transition-state theory on r2SCAN+rVV10 predicts that the etch step (*O)SiF3 + HF(g) → *OH + SiF4(g) (HF breaking the last Si-O back bond, with a neighbouring group of the surface as the proton's relay; once the site has reacted with 1 HF) on α-quartz SiO$_{2}$(0001) with 9.7 OH per nm², all in geminal Si(OH)2 pairs (A = 1.44 nm² per surface cell) (remark: this method missed its lab check on barriers; a higher saddle may lie on the way) has a log10 of the rate in s⁻¹ at which a free site reacts over the barrier with the gas at 1 Torr, 25 °C of -5.3, a log10 of the rate in s⁻¹ at which a free site reacts over the barrier with the gas at 1 Torr, 250 °C of -2.6, a log10 of the rate in s⁻¹ at which a free site reacts over the barrier with the gas at 1 Torr, 600 °C of -1.1, a log10 of the surface reaction rate constant in s⁻¹ at 25 °C, from the adsorbed state of -4.7, a log10 of the surface reaction rate constant in s⁻¹ at 250 °C, from the adsorbed state of 2.2 and a log10 of the surface reaction rate constant in s⁻¹ at 600 °C, from the adsorbed state of 5.8.
r²SCAN predicts that a Ga atom (bonded to 4 O; 3.02 Å from the defect) at an O vacancy (charge +2; the missing O was bonded to 2 In and 2 Ga; nearest metals In at 2.3 Å, Ga at 2.5 Å, In at 2.6 Å, Ga at 3.0 Å and Ga at 3.3 Å) in reduced-density amorphous InGaZnO$_{4}$ (ρ = 5.53 g cm⁻³) (remark: such values missed their lab check; a learned potential made the glass) has a ⁷¹Ga quadrupolar coupling constant C_Q of 21.7 MHz and an asymmetry parameter of the nuclear quadrupole interaction of 0.46.
RPBE ΔSCF on r2SCAN+rVV10 geometries predicts that a surface Ru atom (bonded to 9 Ru, and to Cl and W of the adsorbate; 0.1 Å above the adsorbate-free surface's top heavy atom; one of 2 alike) beside the adsorbed product of the step WCl5 → WCl4* + Cl* on clean Ru(0001) surface (adsorbate coverage of 0.99 per nm²) (remark: its lab check passed, but had no case like this; the product may have lower forms) has a binding energy of the Ru 3d5/2 photoemission line (zero at the Fermi level, calibrated using one measured line) of 279.71 eV and a ΔE$_{B}$(Ru 3d5/2) relative to the substrate line of -0.29 eV.
one-shot HSE06 on r2SCAN+rVV10 orbitals and geometries gives a substrate-free ultrathin HfO$_{2}$ film (polar orthorhombic Pmn21 parent phase, (101) orientation, 6 cation layers) (indexed on a 3.4 × 5.1 × 3.8 Å cell, 1×2 cell, with 1 × (O²⁻ added on the positive face and O²⁻ taken off on the negative face) per 52 Å² cell) (remark: not checked against measurements; it may have no barrier to the lower form; only metastable; the k-mesh can miss a band edge) an electron affinity (EA) based on the bulk conduction band edge, on the face with positive polarisation charge of 3.78 eV and an EA (bulk band edge, negative polar face) of 3.21 eV.